crystal  case  theory  remark  result
the reaction CH2OH* → CH2* + OH* on Al-terminated γ-TiAl(110)  -  RPBE//rev-vdW-DF2  -  reaction barrier measured from the adsorbed reactant 0.64 eV
(CH3)3CNH2* dissociation into CH3C(CH3)CH3* and NH2* on the N/Ti-terminated TiN(100) surface  -  rev-vdW-DF2  this method missed its lab check  reaction barrier measured from the adsorbed reactant 1.78 eV; E_a,app (from the gas-phase reactant) 0.71 eV
loss of one Br atom from adsorbed Al(CH3)Br to the Mo(110) surface, leaving Al(CH3)* and Br*  -  RPBE//rev-vdW-DF2  a bond is so stretched that an adsorbate may be little more than its pieces  reaction barrier measured from the adsorbed reactant 0.00 eV
the reaction SiHCH2CHCH2* → SiCH2CHCH2* + H* on Ni-terminated δ-Ni2Si(100) (axes b < a < c)  -  rev-vdW-DF2  this method missed its lab check  reaction barrier measured from the adsorbed reactant 0.29 eV
CH3C(CH)OH* → CH3C(CH)O* + H* on the Si-terminated CoSi2(111) surface  -  rev-vdW-DF2  this method missed its lab check  reaction barrier measured from the adsorbed reactant 0.47 eV
the reaction CH2CHCC* → CHCHCC* + H* on Ru(10-15)  -  RPBE//rev-vdW-DF2  -  reaction barrier measured from the adsorbed reactant 0.81 eV
reaction Ir(acac)(CO)2* → Ir(acac)(CO)* + CO* on Ir(111) precovered with 6.2 CH3 per nm²  1.61 nm² cell, acac: acetylacetonate  RPBE//rev-vdW-DF2  the reactant is unbound in this method, so this means little  reaction barrier measured from the adsorbed reactant 0.37 eV
the reaction SiH2N(C(CH3)(NCH3))(CH3)* → SiHN(C(CH3)(NCH3))(CH3)* + H* on Si-terminated NiSi2(111)  -  rev-vdW-DF2  this method missed its lab check  reaction barrier measured from the adsorbed reactant 0.52 eV
CH3NH2* decomposition to CH3* + NH2* on an Si-terminated IrSi(011) slab with axes labelled so that b < a < c  -  rev-vdW-DF2  this method missed its lab check  reaction barrier measured from the adsorbed reactant 1.86 eV; E_a,app (from the gas-phase reactant) 0.29 eV
dissociation of SiH2F2* into SiHF2* and H* on Si-terminated hexagonal MoSi2(10-11)  -  RPBE//rev-vdW-DF2  the saddle is mainly another motion than the bond's breaking  reaction barrier measured from the adsorbed reactant 0.46 eV; E_a,app (from the gas-phase reactant) 0.55 eV
BO(a) → B(a) + O(a) dissociation step on the Ni/Si-terminated NiSi(111) facet  -  optB88-vdW//rev-vdW-DF2  the same calculation in rev-vdW-DF2 missed its lab check; the barrier may be too low, as DFT didn't follow the whole path  reaction barrier measured from the adsorbed reactant 1.36 eV
loss of one H atom from adsorbed NH3 to the Rh(211) surface, leaving NH2* and H*  -  rev-vdW-DF2  this method missed its lab check  reaction barrier measured from the adsorbed reactant 0.86 eV; E_a,app (from the gas-phase reactant) -0.34 eV
reaction Ta(N(CH3)2)5(NH)* → Ta(N(CH3)2)5* + NH* on N-terminated ε-TaN(10-11)  -  rev-vdW-DF2  this method missed its lab check  reaction barrier measured from the adsorbed reactant 0.36 eV
the reaction RhF* → Rh* + F* on Si-terminated MnP-type RhSi(011) (axes b < a < c)  -  rev-vdW-DF2  this method missed its lab check; a bond is so stretched that an adsorbate may be little more than its pieces  reaction barrier measured from the adsorbed reactant 0.23 eV
BO(a) → B(a) + O(a) dissociation step on the Co/Si-terminated CoSi(100) facet  -  optB88-vdW//rev-vdW-DF2  the same calculation in rev-vdW-DF2 missed its lab check  reaction barrier measured from the adsorbed reactant 1.70 eV
the reaction Ru(cyclo[CCHCHCHCH])* → Ru* + cyclo[CCHCHCHCH]* on Al-terminated RuAl(100)  -  RPBE//rev-vdW-DF2  DFT didn't follow the whole path  reaction barrier measured from the adsorbed reactant 1.25 eV
SiHCl3_ad → SiHCl2_ad + Cl_ad on PtSi (011) (Si-terminated, axes b < a < c)  -  r²SCAN+rVV10//rev-vdW-DF2  the same calculation in rev-vdW-DF2 missed its lab check; the saddle is mainly another motion than the bond's breaking  reaction barrier measured from the adsorbed reactant 0.49 eV; E_a,app (from the gas-phase reactant) 0.07 eV
the reaction Al(N(CH3)2)F* → Al(N(CH3)2)* + F* on Al/Ir-terminated IrAl(110)  -  r²SCAN+rVV10//rev-vdW-DF2  the same calculation in rev-vdW-DF2 missed its lab check  reaction barrier measured from the adsorbed reactant 1.41 eV
Mo(NH2)I4* → Mo(HI)(NH)I3* on the Mo/N-terminated β-Mo2N(001) surface  -  RPBE//rev-vdW-DF2  only an estimate, as no saddle converged  reaction barrier measured from the adsorbed reactant 1.54 eV
reaction Zn(Me-amd)* → Zn* + Me-amd* on Cu(111)  Me-amd: N,N'-dimethylacetamidinate  optB88-vdW//rev-vdW-DF2  the same calculation in rev-vdW-DF2 missed its lab check; the saddle has no imaginary mode on a rigid slab  reaction barrier measured from the adsorbed reactant 0.04 eV
SiF3I* → SiF3* + I* on the Si-terminated tetragonal WSi2(112) surface  -  RPBE//rev-vdW-DF2  the reactant is unbound in this method, so this means little  reaction barrier measured from the adsorbed reactant 0.42 eV
the reaction Sc(CH3NC(CH3)NCH2)* → Sc* + CH3NC(CH3)NCH2* on Al/Sc-terminated Al3Sc(111) precovered with 12.1 N per nm²  1.16 nm² cell  RPBE//rev-vdW-DF2  the surface itself rearranges; the layer rearranges into a lower form than its reference; the layer has a lower arrangement that the search missed; counts from the reactant's rearranged layer; the top may be too high, as its layer is in a higher form than the reactant's; may include a further rebuilding of the surface; only an estimate, as no saddle converged  reaction barrier measured from the adsorbed reactant 1.81 eV
reaction acac* → CH3C(O)CC(CH3)O* + H* on Ru/Si-terminated CsCl-type RuSi(110)  acac: acetylacetonate  RPBE//rev-vdW-DF2  -  reaction barrier measured from the adsorbed reactant 0.44 eV
CH3CH2CH2C* → CH3CH2CHC* + H* on the Si-terminated NbSi2(10-12) surface  -  RPBE//rev-vdW-DF2  -  reaction barrier measured from the adsorbed reactant 1.10 eV